Computed values

Q: What does PET-OMat-S (machine-learned potential) give for trigonal InAl6BN8 (#156)?
A: The lowest zone-center optical phonon frequency (negative if imaginary) is 57.82 cm-1.

Task: estimate the MACE-MPA-0 (machine-learned potential) result for Be2ZnHg5S8 (C2).
Answer: lowest zone-center optical phonon frequency (negative if imaginary) 29.97 cm-1